First-principles data

With RPBE, we obtain for Al8Co2FeNi [P4/mmm] (at 4 gigapascals) a density of states within about 0.4 eV of the Fermi level of 0.586 states/eV per atom.
Calculations on NaFeSn2O6 [C2/c] (+1.6% biaxial strain in the (001) plane) with r²SCAN (remark: not the ground state) yield a longest distance from Fe to its first shell of neighbours of 2.058 Å and a strain normal to the (001) plane of -1.827 %.